First-principles data

| Compound | System | Functional | Remark | Result |
|---|---|---|---|---|
| bare hexagonal La2O3(0001) | ordered monolayer of the amine C6H7N (R-NH2 → RNH2*, R = phenyl), 2.99 molecules per nm², 2 per cell | r2SCAN+rVV10 on rev-vdW-DF2 geometries | not checked against measurements | energy change per molecule on reaction of the gas with the uncoated surface (negative if energy is released) -1.10 eV |
| unmodified RuAl (110) surface | ordered monolayer of the carboxylic acid C11H5F17O2 (R-COOH → RCOO* + ½ H2, R = 1H,1H,2H,2H-perfluorodecyl), molecular coverage 2.28 nm⁻², 2 per periodic cell | optB88-vdW on rev-vdW-DF2 geometries | not checked against measurements; r2SCAN+rVV10's magnetism here may be an artefact | energy change per molecule on reaction of the gas with the uncoated surface (negative if energy is released) -2.46 eV |
| pristine Cu(100) | ordered monolayer of the carboxylic acid C12H25NO2 (R-COOH → RCOO* + ½ H2, R = 11-aminoundecyl), molecular coverage 4.51 nm⁻², 2 per periodic cell | optB88-vdW on rev-vdW-DF2 geometries | not checked against measurements | energy change per molecule on reaction of the gas with the uncoated surface (negative if energy is released) -2.38 eV |
| hydroxylated monoclinic HfO2(001) with 7.6 bridging OH per nm² | ordered monolayer of the silanetriol C18H40O3Si (O-H* + R-Si(OH)3 → O-Si(OH)2R* + H2O, R = octadecyl), molecular coverage 3.79 nm⁻², 1 per periodic cell | r2SCAN+rVV10 on rev-vdW-DF2 geometries | not checked against measurements; the silanes aren't cross-linked | energy change per molecule on reaction of the gas with the uncoated surface (negative if energy is released) -2.67 eV |
| pristine Al(111) | ordered monolayer of the phosphonic acid C7H9O3P (R-PO(OH)2 → RPO3H* + ½ H2, R = benzyl), molecular coverage 4.15 nm⁻², 2 per periodic cell | r2SCAN+rVV10 on rev-vdW-DF2 geometries | not checked against measurements; a thicker slab binds a little more weakly | energy change per molecule on reaction of the gas with the uncoated surface (negative if energy is released) -2.78 eV |
| H/Ge(111) (1 ML, on-top sites) | ordered monolayer of the alkyne C14H26 (Ge-H* + R-C≡CH → Ge-CH=CHR*, R = dodecyl), molecular coverage 4.81 nm⁻², 2 per periodic cell | rev-vdW-DF2 | not checked against measurements | energy change per molecule on reaction of the gas with the uncoated surface (negative if energy is released) -2.92 eV; monolayer formation energy per unit area from the uncoated surface and the gas (negative if favourable) -14.0 eV/nm² |
| bare RuO2(110) | ordered monolayer of the carboxylic acid C13H26O2 (R-COOH → RCOO* + H*, R = dodecyl, H* on a surface anion), 2.55 molecules per nm², 1 per cell | rev-vdW-DF2 | not checked against measurements; r2SCAN+rVV10's magnetism here may be an artefact; without spin, though the layer may be magnetic | energy change per molecule on reaction of the gas with the uncoated surface (negative if energy is released) -3.59 eV; monolayer formation energy per unit area from the uncoated surface and the gas (negative if favourable) -9.1 eV/nm² |
| pristine (110) surface of rutile SnO2 | ordered monolayer of the amine C8H19N (R-NH2 → RNH2*, R = octyl), molecular coverage 3.11 nm⁻², 2 per periodic cell | rev-vdW-DF2 | not checked against measurements; sensitive to the slab's thickness | energy change per molecule on reaction of the gas with the uncoated surface (negative if energy is released) -2.34 eV; monolayer formation energy per unit area from the uncoated surface and the gas (negative if favourable) -7.3 eV/nm² |
| bare Ta(110) | ordered monolayer of the thiol C6H5F9S (R-SH → RS* + ½ H2, R = 1H,1H,2H,2H-perfluorohexyl), 3.26 molecules per nm², 1 per cell | r2SCAN+rVV10 on rev-vdW-DF2 geometries | not checked against measurements | energy change per molecule on reaction of the gas with the uncoated surface (negative if energy is released) -3.81 eV; work function of the surface without the monolayer 4.99 eV |
| pristine (010) surface of β-Ga2O3 | ordered monolayer of the amine C6H7N (R-NH2 → RNH2*, R = phenyl), molecular coverage 4.37 nm⁻², 3 per periodic cell | r2SCAN+rVV10 on rev-vdW-DF2 geometries | not checked against measurements; the uncoated surface has a lower, rebuilt form | energy change per molecule on reaction of the gas with the uncoated surface (negative if energy is released) -1.85 eV |
| bare rutile TiO2(110) | ordered monolayer of the amine C12H27N (R-NH2 → RNH2*, R = dodecyl), 5.23 molecules per nm², 2 per cell | rev-vdW-DF2 | not checked against measurements; sensitive to the slab's thickness; not every molecule is bonded to the surface | energy change per molecule on reaction of the gas with the uncoated surface (negative if energy is released) -1.90 eV; monolayer formation energy per unit area from the uncoated surface and the gas (negative if favourable) -9.9 eV/nm² |
| H-covered diamond(111) with one H per top C site | ordered monolayer of the alkene C8H8 (C-H* + R-CH=CH2 → C-CH2CH2R*, R = phenyl), molecular coverage 5.21 nm⁻², 2 per periodic cell | optB88-vdW on rev-vdW-DF2 geometries | not checked against measurements | energy change per molecule on reaction of the gas with the uncoated surface (negative if energy is released) -0.37 eV |
| bare monoclinic ZrO2(001) | ordered monolayer of the phosphonic acid C10H6F17O3P (R-PO(OH)2 → RPO3H* + H*, R = 1H,1H,2H,2H-perfluorodecyl, H* on a surface anion), 3.73 molecules per nm², 1 per cell | optB88-vdW on rev-vdW-DF2 geometries | not checked against measurements; the surface may rebuild to a lower form | energy change per molecule on reaction of the gas with the uncoated surface (negative if energy is released) -4.61 eV |
| uncoated wurtzite-phase ZnO (10-10) | ordered monolayer of the phosphonic acid C6H7O3P (R-PO(OH)2 → RPO3H* + H*, R = phenyl, H* on a surface anion), molecular coverage 3.98 nm⁻², 2 per periodic cell | optB88-vdW on rev-vdW-DF2 geometries | not checked against measurements; protons moved, so the layer isn't quite the equation's product | energy change per molecule on reaction of the gas with the uncoated surface (negative if energy is released) -3.49 eV |
| unmodified NiAl (110) surface | ordered monolayer of the amine C4H11N (R-NH2 → RNH2*, R = butyl), molecular coverage 4.33 nm⁻², 1 per periodic cell | BEEF-vdW on rev-vdW-DF2 geometries | not checked against measurements | energy change per molecule on reaction of the gas with the uncoated surface (negative if energy is released) -0.71 eV; work function of the surface without the monolayer 4.93 eV |
| clean (001) surface of tetragonal, β-Mo2N-structured W2N | ordered monolayer of the carboxylic acid C19H38O2 (R-COOH → RCOO* + ½ H2, R = octadecyl), molecular coverage 5.46 nm⁻², 1 per periodic cell | optB88-vdW on rev-vdW-DF2 geometries | not checked against measurements; the uncoated surface has a lower, rebuilt form | energy change per molecule on reaction of the gas with the uncoated surface (negative if energy is released) -4.98 eV |
| bare Au(111) | ordered monolayer of the sulfonic acid C10H5F17O3S (R-SO3H → RSO3* + ½ H2, R = 1H,1H,2H,2H-perfluorodecyl), 2.75 molecules per nm², 1 per cell | rev-vdW-DF2 | not checked against measurements; without the herringbone reconstruction | energy change per molecule on reaction of the gas with the uncoated surface (negative if energy is released) -0.77 eV; monolayer formation energy per unit area from the uncoated surface and the gas (negative if favourable) -2.1 eV/nm²; work function of the surface without the monolayer 5.47 eV |
| bare ZrN(100) | ordered monolayer of the thiol C10H5F17S (R-SH → RS* + ½ H2, R = 1H,1H,2H,2H-perfluorodecyl), 2.73 molecules per nm², 2 per cell | r2SCAN+rVV10 on rev-vdW-DF2 geometries | not checked against measurements | energy change per molecule on reaction of the gas with the uncoated surface (negative if energy is released) -2.97 eV; work function of the surface without the monolayer 2.29 eV |
| pristine α-Al2O3(1-102) | ordered monolayer of the carboxylic acid C13H26O2 (R-COOH → RCOO* + H*, R = dodecyl, H* on a surface anion), molecular coverage 4.11 nm⁻², 1 per periodic cell | r2SCAN+rVV10 on rev-vdW-DF2 geometries | not checked against measurements | energy change per molecule on reaction of the gas with the uncoated surface (negative if energy is released) -4.19 eV |
| bare Ir(111) | ordered monolayer of the amine C12H27N (R-NH2 → RNH2*, R = dodecyl), 4.49 molecules per nm², 2 per cell | optB88-vdW on rev-vdW-DF2 geometries | not checked against measurements; a thicker slab probably binds a little more strongly | energy change per molecule on reaction of the gas with the uncoated surface (negative if energy is released) -2.38 eV |
| pristine Nb(110) | ordered monolayer of the carboxylic acid C11H5F17O2 (R-COOH → RCOO* + ½ H2, R = 1H,1H,2H,2H-perfluorodecyl), molecular coverage 2.61 nm⁻², 1 per periodic cell | BEEF-vdW on rev-vdW-DF2 geometries | not checked against measurements; a carboxylate has bent over, and binds through its carbon too | energy change per molecule on reaction of the gas with the uncoated surface (negative if energy is released) -3.42 eV |
| pristine Rh(111) | ordered monolayer of the phosphonic acid C4H11O3P (R-PO(OH)2 → RPO3* + H2, R = butyl), molecular coverage 4.02 nm⁻², 1 per periodic cell | rev-vdW-DF2 | not checked against measurements | energy change per molecule on reaction of the gas with the uncoated surface (negative if energy is released) -1.08 eV; monolayer formation energy per unit area from the uncoated surface and the gas (negative if favourable) -4.4 eV/nm²; work function of the surface without the monolayer 5.46 eV |
| pristine Ni(111) | ordered monolayer of the carboxylic acid C12H24O2 (R-COOH → RCOO* + ½ H2, R = undecyl), molecular coverage 5.5 nm⁻², 2 per periodic cell | BEEF-vdW on rev-vdW-DF2 geometries | not checked against measurements | energy change per molecule on reaction of the gas with the uncoated surface (negative if energy is released) -1.12 eV; work function of the surface without the monolayer 5.28 eV |
| pristine Ru(0001) | ordered monolayer of the thiol C6H5F9S (R-SH → RS* + ½ H2, R = 1H,1H,2H,2H-perfluorohexyl), molecular coverage 2.65 nm⁻², 1 per periodic cell | rev-vdW-DF2 | not checked against measurements | energy change per molecule on reaction of the gas with the uncoated surface (negative if energy is released) -2.66 eV; monolayer formation energy per unit area from the uncoated surface and the gas (negative if favourable) -7.0 eV/nm²; work function of the surface without the monolayer 5.35 eV |